DFT results

Al2Te5 (space group I4/m) by r²SCAN => m_e* 0.44 m_0
K₄Pd₂H₆BrCl (space group Imm2, #44) by HSE03 (remark: doubtful) => m_e* 0.69 m_0
As₂S₂O (space group C2, #5) by TASK => m_e* 0.46 m_0
KIBr₂ (space group R-3m, #166) by r²SCAN => m_e* 0.72 m_0
Ga₃Al₂N₂P₃ (space group I-4m2, #119) by HSE => m_e* 0.19 m_0
Na₂ZrCl₆ (space group R-3, #148), nanosheet, 2 ML by MS-PBEl (remark: doubtful: the result may have an error that comes from the set-up or the analysis) => m_e* 2.99 m_0
ordered MoS₀.₅SeTe₀.₅ (space group Cm, #8) by rVV10 (remark: doubtful) => m_e* 0.64 m_0
BeMg₂SeS₂ (space group Cm, #8) by AM05 (remark: doubtful) => m_e* 0.43 m_0
Al4NP3 (space group R3m) by GGA-PBEsol => m_e* 0.18 m_0
ZrO₂I₂ (space group P-1, #2) by r2SCAN+D3(BJ) (remark: doubtful) => m_e* 2.37 m_0
ordered In₀.₁₂₅Ga₀.₆₂₅Al₀.₂₅P₀.₂₅As₀.₇₅ (space group Fmm2, #42) by r²SCAN => m_e* 0.10 m_0
CaSn₂Te₃ (space group P-3m1, #164) by TASK => m_e* 0.20 m_0